First-principles data

monoclinic SnGeIn4Te8 (C2/m) by optB88-vdW (remark: doubtful: it includes the strain energy of another functional's geometry) → formation energy -0.2 eV/atom
trigonal Fe3La2 (P-3m1) by MS-PBEl (remark: doubtful: it includes the strain energy of another functional's geometry) → formation energy 0.1 eV/atom
tetragonal MoTi5Si4 (P4/m) by PET-OMat-S (machine-learned potential) → formation energy -0.7 eV/atom
monoclinic Cs2SeTeS (Cc) by WC (remark: doubtful: it includes the strain energy of another functional's geometry) → formation energy -0.8 eV/atom
hexagonal SnGe (P6_3/mmc) by OFR2 (remark: doubtful: it includes the strain energy of another functional's geometry) → formation energy 0.0 eV/atom
monoclinic Sn2MnO2Cl2 (C2/m), isolated sheet, 1 layer by rVV10 (remark: not the ground state) → formation energy -1.3 eV/atom
monoclinic Ga3Co4Hf2 (C2/m) by DFT-HSE06 (remark: doubtful: it includes the strain energy of another functional's geometry) → formation energy -0.4 eV/atom
monoclinic GaNa4I5 (C2/m) by N12 (remark: doubtful: it includes the strain energy of another functional's geometry) → formation energy -1.0 eV/atom
monoclinic CdLiKO2 (C2/m) by SevenNet-l3i5 (machine-learned potential) → formation energy -1.4 eV/atom
InGaSb2 (Pmc21) by DFT-PBEsol → formation energy -0.1 eV/atom
double perovskite TiNiLa2O6 by r2SCAN+rVV10 → formation energy -3.3 eV/atom
orthorhombic Hg5ZnNi8Ge2 (Amm2) by PET-OMat-S (machine-learned potential) → formation energy 0.1 eV/atom
Co6AgCu7 (Amm2) by DFT-PBEsol → formation energy 0.1 eV/atom
Y2PdPtAs2 (Pmc21) by MACE-MPA-0 (machine-learned potential) → formation energy -1.2 eV/atom
trigonal SnP2O6F2 (P-3), isolated sheet, 1 layer by r2SCAN+D3(BJ) → formation energy -2.4 eV/atom
monoclinic GaAlIn6As2Sb6 (Cm) by PET-MAD-S 1.6 (machine-learned potential) → formation energy -0.3 eV/atom
MgZrRhZn (F-43m) by DFT-r2SCAN → formation energy -0.5 eV/atom
tetragonal Bi2SnBa2 (P4/mbm) by PET-OMAD-S (machine-learned potential) → formation energy -0.7 eV/atom
hexagonal Co5Mo (P-62m) by r2SCAN+rVV10 (remark: doubtful) → formation energy 0.1 eV/atom
tetragonal SnRh2Y (I4/mmm) by TM (remark: doubtful: it includes the strain energy of another functional's geometry) → formation energy -0.9 eV/atom
monoclinic GaAu2Mg3Ca2 (Cm) by DFT-HSE06 (remark: doubtful: it includes the strain energy of another functional's geometry) → formation energy -0.5 eV/atom
RuNi2Cu (P4/mmm) by DFT-r2SCAN → formation energy 0.1 eV/atom
hexagonal AlAgZr (P-6m2) by r2SCAN+rVV10+SOC (remark: doubtful: it includes the strain energy of another functional's geometry) → formation energy -0.3 eV/atom
rhombohedral Ni2IrLa (R3m) by rMS-RPBEl (remark: doubtful: it includes the strain energy of another functional's geometry) → formation energy -0.3 eV/atom
rhombohedral Zn4HgSeTe4 (R3m) by DFT-r2SCAN → formation energy -0.5 eV/atom
rhombohedral InGeTe3 (R-3) by rVV10 → formation energy -0.2 eV/atom
Mg2Pd2Pt4B (I4/mmm) by PET-OMat-S (machine-learned potential) → formation energy -0.7 eV/atom
monoclinic Ga4In2Te3Se3 (Cm), isolated sheet, 1 layer by DFT (LDA) (remark: doubtful: it includes the strain energy of another functional's geometry) → formation energy -0.3 eV/atom
rhombohedral Ga3InPb2O8 (R-3m) by DFT-r2SCAN → formation energy -1.7 eV/atom
Sn3SiO8 (C222) by SCAN+rVV10 (remark: doubtful: it includes the strain energy of another functional's geometry) → formation energy -2.0 eV/atom
trigonal Al2Ga4Ag2Mg3 (P-3m1) by DFT-PBEsol → formation energy -0.1 eV/atom
monoclinic CaSrPb2Te4 (P2/m) by DFT-r2SCAN → formation energy -1.2 eV/atom